LDA gives TaNb3Au6 (space group No. 38) (remark: doubtful: it includes the strain energy of another functional's geometry) an enthalpy of formation of -0.11 eV per atom.
WC predicts that Al2SSe2 (space group Cc) (remark: doubtful: it includes the strain energy of another functional's geometry) has an enthalpy of formation of -0.89 eV per atom.